First-principles data

CoIrSi (P4/nmm), Fe-for-Ir substitution (Fe_Ir), sublattice concentration 1/8 by HLE17 (remark: doubtful: the cells may be in different spin or electronic states, so their differences needn't come from the stated change) → density of states N(E) averaged over approximately EF ± 0.4 eV 0.656 states/eV per atom, net spin magnetic moment per cell 13.63 Bohr magnetons
VMo₂WTe₈ (P1) by r2SCAN → density of states N(E) averaged over approximately EF ± 0.4 eV 0.344 states/eV per atom, spin polarization near EF -11.42 %, maximum local spin moment 1.251 Bohr magnetons
ZnIrMg (Imma), Au-for-Ir substitution (Au_Ir), 12.5% Au substitution by r2SCAN → density of states N(E) averaged over approximately EF ± 0.4 eV 0.434 states/eV per atom
SnPd₅Mg₆ (Immm) by HSE06 → density of states N(E) averaged over approximately EF ± 0.4 eV 0.272 states/eV per atom
TiZn6 (R-3m) by MS0 → density of states N(E) averaged over approximately EF ± 0.4 eV 0.419 states/eV per atom
GaRuSr₂ (R3m), neutral Ga antisite on the Ru site (Ga_Ru), 28-atom host supercell by OFR2 → density of states N(E) averaged over approximately EF ± 0.4 eV 0.718 states/eV per atom
AgPdZrMg (F4̄3m) by PBEsol → density of states N(E) averaged over approximately EF ± 0.4 eV 0.669 states/eV per atom
BiInAg (F4̄3m) by HSE06 → density of states N(E) averaged over approximately EF ± 0.4 eV 0.481 states/eV per atom
InAl5P3As3 (P3m1) by rMGGAC → density of states N(E) averaged over approximately EF ± 0.4 eV 0.162 states/eV per atom
InLa₂SrN (P4/mmm), neutral N vacancy (V_N), 30-atom host supercell by HSE06 → density of states N(E) averaged over approximately EF ± 0.4 eV 0.432 states/eV per atom
YRh3Cu2 (P6/mmm), Hf substituting for Y, 1 in 6 by PBEsol → density of states N(E) averaged over approximately EF ± 0.4 eV 0.930 states/eV per atom
AgW₄ (I4/m), Cu-for-Ag substitution (Cu_Ag), sublattice concentration 1/5 by r2SCAN → density of states N(E) averaged over approximately EF ± 0.4 eV 0.720 states/eV per atom
GaRhYCa (Amm2), Pb-for-Ga substitution (Pb_Ga), 14.3% Pb substitution by r2SCAN → density of states N(E) averaged over approximately EF ± 0.4 eV 0.656 states/eV per atom
W₄Nb₃ (R3̄m), neutral Nb antisite on the W site (Nb_W) (next to 4 Nb and 4 W), 28-atom host supercell by r2SCAN → density of states N(E) averaged over approximately EF ± 0.4 eV 0.610 states/eV per atom
Ag₃Br₂Cl₂ (P1̄) by GFN1-xTB (tight binding) → density of states N(E) averaged over approximately EF ± 0.4 eV 0.377 states/eV per atom
AuPd₂Si₄ (R3̄m) by PBEsol → density of states N(E) averaged over approximately EF ± 0.4 eV 0.310 states/eV per atom
Ga₅IrZr₃ (P31m) by r2SCAN → density of states N(E) averaged over approximately EF ± 0.4 eV 0.405 states/eV per atom
InAg₇ (Fm3̄m), Zn-for-In substitution (Zn_In), sublattice concentration 1/4 by PBEsol → density of states N(E) averaged over approximately EF ± 0.4 eV 0.252 states/eV per atom
TiZrLaBaN₅ (I4/mmm) by PBEsol → density of states N(E) averaged over approximately EF ± 0.4 eV 0.537 states/eV per atom, alloy formation enthalpy from the P4/mmm parent compounds BaLaTi₂N₅ and BaLaZr₂N₅ 3.218 meV/atom
Ta2NbWS8 (P3m1), neutral W vacancy, 48-atom cell by MN12-SX (remark: doubtful: the cells may differ in a second way, such as a distortion that only some of them made, so their differences needn't come from the stated change) → density of states N(E) averaged over approximately EF ± 0.4 eV 0.423 states/eV per atom
Cu₂Pd₅Mo (Fmmm) by vdW-DF3-opt1 → density of states N(E) averaged over approximately EF ± 0.4 eV 0.783 states/eV per atom
Hf₂Ti₃C₂N₃ (Imm2) by HSE06 → density of states N(E) averaged over approximately EF ± 0.4 eV 0.280 states/eV per atom
In₅Hf₄Mg (P4/mmm), neutral In antisite on the Mg site (In_Mg), 40-atom host supercell by r2SCAN → density of states N(E) averaged over approximately EF ± 0.4 eV 0.524 states/eV per atom
CrB4 (Immm) by r2SCAN-L → density of states N(E) averaged over approximately EF ± 0.4 eV 0.142 states/eV per atom
Ni8Ga2Sb (C2/m) by PBEsol → density of states N(E) averaged over approximately EF ± 0.4 eV 0.916 states/eV per atom, VRH shear modulus G 62.82 GPa, aggregate Young's modulus Y (VRH) 170.0 GPa, isotropic Poisson ratio (VRH) 0.353, longitudinal wave speed cL in a polycrystal 5.407 km s⁻¹, polycrystalline shear wave velocity 2.576 km s⁻¹
Zr₂Hf₃C₄N (R3̄m), P-for-N substitution (P_N), sublattice concentration 1/4 by r2SCAN → density of states N(E) averaged over approximately EF ± 0.4 eV 0.161 states/eV per atom
CuRh₂ (P3̄m1) by r2SCAN+rVV10 → density of states N(E) averaged over approximately EF ± 0.4 eV 1.134 states/eV per atom
PdIrMg₄Ge₂ (P6̄m2), Sn-for-Ge substitution (Sn_Ge) (next to 3 Ir), 25% Sn substitution by LDA → density of states N(E) averaged over approximately EF ± 0.4 eV 0.213 states/eV per atom
PdCu6Zn (P-6m2), Pt substituting for Pd, 1 in 6 by r2SCAN → density of states N(E) averaged over approximately EF ± 0.4 eV 0.314 states/eV per atom
V₅B₂C (I4/mcm), neutral B vacancy (Vac_B), 32-atom host supercell by PBEsol → density of states N(E) averaged over approximately EF ± 0.4 eV 0.545 states/eV per atom
hexagonal WN (P6̄m2), Al-for-W substitution (Al_W), sublattice concentration 1/18 by r2SCAN+SOC → density of states N(E) averaged over approximately EF ± 0.4 eV 0.471 states/eV per atom
Ti₂Zr₃Mg (P4/mmm), neutral Mg vacancy (V_Mg), 24-atom host supercell by HISS → density of states N(E) averaged over approximately EF ± 0.4 eV 0.817 states/eV per atom